DFT results

[DFT-HSE06] Nb5Mo3 (space group P4/mmm, #123), pressure: 1.5 GPa: lowest optical phonon at the zone centre (negative if imaginary) = 44.80 cm⁻¹
[DFT-r2SCAN] InTlAl3Sb5 (space group Imm2, #44): mean electron effective mass = 0.05 m_e